Hf2Ge (I4/mcm), Cr substituting for Ge, 1 in 8
functional: DFT (r2SCAN)
a: 6.600 angstrom
lattice parameter c: 5.296 angstrom
average distance from the dopant site to its 10 nearest neighbors: 2.789 angstrom
change in cell volume per atom: 0.695 %

ZnCd3Se4 (P-43m), substitutional indium impurity at the zinc site, 1 out of 4
functional: DFT (r2SCAN)
a: 6.074 angstrom
average distance from the dopant site to its 4 nearest neighbors: 2.667 angstrom
change in cell volume per atom: 2.615 %